With GGA-PBEsol, we obtain for Te substituting for vanadium (Te_V) in palmierite-type Ba3V2O8 (doped with 12.5% tellurium) a net spin magnetization integrated over the cell of 1 μB and a max. atomic spin moment ms of 0.199 μB.
Calculations on Ti substituting for Sr (Ti_Sr) in SrSnO3 [No. 74] (site fraction 1/8) with AM05 (remark: doubtful: it includes the strain energy of another functional's geometry) yield a substitution energy of 2.55 eV.
With GGA-PBEsol, we obtain for Al2SiS [No. 122] a V/N of 21.6 Å³ per atom.
Calculations on Hf substituting for Zr (Hf_Zr) in ZrNiGa [No. 189] (site fraction 1/9) with r²SCAN yield a DOS near EF (about ±0.4 eV) of 0.426 states/eV per atom.
With HSE, we obtain for LaRhPdSi2 [No. 119] a DOS near EF (about ±0.4 eV) of 0.559 states/eV per atom.
With GGA-PBEsol, we obtain for Se substituting for S (6-fold site) in Ta3S4 [P63/m] (1 in 16) a DOS near EF (about ±0.4 eV) of 0.362 states/eV per atom.
With GGA-PBEsol, we obtain for Ta5Ti2C7 [No. 166] a DOS near EF (about ±0.4 eV) of 0.298 states/eV per atom.
Calculations on Ge7Sb [No. 160] with r²SCAN yield a V/N of 20.6 Å³ per atom.
With HSE, we obtain for the (110) surface of RuPtNi2Al4 [P4mm] (6.4 Å film) (remark: doubtful: it includes the strain energy of another functional's geometry) a γ_surf of 1.77 J m⁻².
With MACE-MPA-0 (machine-learned potential), we obtain for Mg2Zn4SeS4Te [Cm] a V/N of 23.3 Å³ per atom.
Calculations on C substituting for As (next to 4 In) in In3GaPAs3 [P1] (1 in 12) with GGA-PBEsol yield a substitution energy of 2.82 eV.
With EAM (force field), we obtain for Ta3WMo [C2/m] a V/N of 17.0 Å³ per atom.
Calculations on BaAl2S4 (100) [No. 97] (film thickness 15.3 Å) with HSE yield a γ_surf of 0.21 J m⁻².
Calculations on a neutral Zr vacancy (V_Zr) (site 2 of 3) in Zr6NbC7 [No. 166] (42-atom simulation cell, with respect to the elemental phases) with r²SCAN (remark: doubtful: the cell's symmetry or starting geometry may have kept it from a lower structure) yield a defect formation energy of 8.31 eV.
Calculations on Ba5Al5Si [No. 187] with HSE yield a DOS near EF (about ±0.4 eV) of 0.359 states/eV per atom.
With r²SCAN, we obtain for a neutral Ni vacancy (V_Ni) in SrNi2As2O8 [No. 148] (52-atom host supercell) a theoretical widest DOS gap near the Fermi level EF of 2.162 eV and a theoretical gap between the highest occupied and lowest unoccupied levels of 0.015 eV.
Calculations on S substituting for N (next to 6 Ti) in Ti2V2AlN3 [P63/mmc] (5.56% S) with r²SCAN yield a unit-cell edge length a of 2.964 Å, a lattice parameter c of 22.94 Å, a ⟨d⟩ from the doped site to its 6 NNs of 2.330 Å and a change in average atomic volume of 2.401 %.
With AM05, we obtain for the (100) surface of ZrAuAl2 [Cmcm] (10.2 Å film) a DOS near EF (about ±0.2 eV) of 0.659 states/eV per atom.
With HSE, we obtain for a neutral C interstitial defect (C_i) in ScCu2Zn10 [No. 2] (26-atom host supercell) a DOS near EF (about ±0.4 eV) of 0.245 states/eV per atom.
Calculations on RhPdZnGa (110) [No. 216] (film thickness 4.2 Å) with HSE yield a work function φ of 4.58 eV.
With GGA-PBEsol, we obtain for a neutral S vacancy (V_S) (site 4 of 4) in Mg2Zn3S4Se [No. 8] (30-atom simulation cell, with respect to the elemental phases) (remark: doubtful: it relaxed to a cell whose proportions differ from the given one's by over 8%) a defect formation energy of 3.81 eV.
With HSE, we obtain for Mg4MnNi7 [No. 20] (mid pair) (remark: doubtful) a spin polarisation near the Fermi level of -11.14 % and a net spin magnetization integrated over the cell of 15.03 μB.
Calculations on Ca2Pd2Ag (100) [No. 71] (film thickness 8.9 Å) with HSE yield a DOS near EF (about ±0.2 eV) of 0.241 states/eV per atom.
With vdW-DF2, we obtain for Sb substituting for S (Sb_S) in Li2PbSnS2Se2 [No. 5] (site fraction 1/8) a net spin magnetization integrated over the cell of 1 μB and a max. atomic spin moment ms of 0.575 μB.
Calculations on Sb substituting for S (site 2 of 3) in Y3CuSiS7 [P63] (1 in 14) with r2SCAN+rVV10 (remark: doubtful: it includes the strain energy of another functional's geometry) yield a substitution energy of 4.05 eV.
With AM05, we obtain for Co substituting for Pd (Co_Pd) in PdNi4AlP [No. 123] (site fraction 1/4) (remark: doubtful: the average over energy may be far from the value at the Fermi level itself, and can even change the other way) a DOS near EF (about ±0.4 eV) of 0.467 states/eV per atom.
With SevenNet-l3i5 (machine-learned potential), we obtain for the neutral O self-interstitial (O_i) in Sr2AgAuO4 [No. 12] (24-atom simulation cell, with respect to the elemental phases) a defect formation energy of 0.95 eV.
With r²SCAN, we obtain for Sb substituting for Si (Sb_Si) (site 1 of 2) in CuInSi2O6 [No. 146] (site fraction 1/8) (remark: doubtful: two programs disagree under PBEsol) a lattice parameter c of 14.86 Å and a ⟨d⟩ from the doped site to its 6 NNs of 2.030 Å.
Calculations on neutral Hf on the Rh site (Hf_Rh) (8-fold site) in Hf3Rh4In [No. 166] (32-atom host supercell) with r²SCAN yield an average displacement of first-nearest-neighbor atoms away from the defect site of 0.065 Å and a maximum host-atom displacement Δr_max of 0.102 Å.
With r²SCAN, we obtain for Se substituting for S in Sc2S [P63mc] (1 in 8) a DOS near EF (about ±0.4 eV) of 0.917 states/eV per atom.
With HSEsol, we obtain for MgZrTiO5 (100) [No. 12] (film thickness 10.0 Å) a theoretical band gap Eg of 4.38 eV.
With r2SCAN+rVV10, we obtain for Sc2MnGe2 (100) [No. 127] (film thickness 9.8 Å) (remark: not the ground state; doubtful: it includes the strain energy of another functional's geometry) a γ_surf of 1.83 J m⁻².